First-principles data

Within HISS, monoclinic Au-Zn-Al compound Au8Zn2Al in C2/m (-1% biaxial strain in the (100) plane) is found to have a calculated band gap of 0.00 eV.
rhombohedral Mo-Fe-Ir-Pb compound MoFeIrPb in R3m was studied in PET-OMat-S (machine-learned potential), where its C44 equals 44.90 GPa, its ω_max(Γ) of the simulation cell equals 190.1 1/cm, its Poisson's ratio (Hill) equals 0.362, its longitudinal wave speed c_L in a polycrystal equals 4.168 km/s, its polycrystalline transverse sound velocity equals 1.938 km/s and its Debye temperature from elastic wave velocities equals 255.3 K.
Within MS0, tetragonal chromium oxide CrO in P4_2/mmc (remark: not the ground state) is found to have a net spin moment of 1.69 Bohr magnetons per atom.
Within HSE, tetragonal AgGdOTe in P4/nmm is found to have a bulk modulus B_0 of 73 GPa.
Within r²SCAN, hexagonal Hf-Zr-Co-Bi compound Hf3Zr3CoBi2 in P-62m (+1% biaxial strain in the (0001) plane) is found to have an ε_zz (z normal to the (0001) plane) of -0.848 %.
Within GGA-PBEsol, tetragonal Au-Ag compound AuAg4 in I4/m is found to have a V/N of 16.7 Å3/atom.
Within PET-OMat-S (machine-learned potential), hexagonal Zr-Ti-Sn-Ga compound Zr3Ti3Sn2Ga in P-62m is found to have a softest optical mode frequency at q = 0 (negative if unstable) of 104.4 1/cm.
Within r²SCAN, monoclinic vanadium iron sulfide VFe5S8 in Pm (-0.8% biaxial strain in the (001) plane) is found to have a longest center-to-vertex distance in the S coordination polyhedron of 2.401 angstrom and an ε_zz (z normal to the (001) plane) of 0.698 %.
Within DFT-LDA, monoclinic Co-Ru-Sn compound CoRu5Sn6 in C2/m is found to have a density of states within about 0.4 eV of the Fermi energy of 1.166 states/eV per atom, a spin polarization ratio near the Fermi energy of -15.38 % and a highest spin moment of any atom of 0.891 μ_B.
tetragonal ordered Fe2Ga0.5Al2.5 in P4/mmm (spins ferromagnetic) was studied in GGA-PBEsol, where its net spin moment equals 0.15 Bohr magnetons per atom.
MgHg7Te8 in I-42m (on the lattice of MgCd7Te8) was studied in r²SCAN, where its average distance from each atom to its closest neighbor equals 2.823 angstrom and its avg. NN distance at the Hg site (4 neighbors) equals 2.840 angstrom.
Within HSE, orthorhombic manganese telluride Mn2Te in Cmcm (remark: not the ground state) is found to have a net spin moment of 2.44 Bohr magnetons per atom.
Within r2SCANh, cubic Zr-Au-Al-Ga compound Zr4Au4AlGa3 in P-43m (+2% uniaxial strain along [001]) is found to have a calculated band gap of 1.12 eV.
monoclinic rubidium aluminum phosphide RbAlP in C2/m (+1.6% uniaxial strain along [010], other dimensions held) was studied in HSE, where its calculated band gap equals 1.14 eV.
Within GGA-PBEsol, Cs2SrCdSb2 in P-4m2 is found to have an electron band mass of 0.13 mₑ.
tetragonal Cu2ScYO2Se2 in P4mm was studied in MACE-MPA-0 (machine-learned potential), where its C11 equals 142.3 GPa, its C12 equals 30.31 GPa, its C13 equals 37.49 GPa, its C33 equals 81.53 GPa and its C44 equals -31.65 GPa.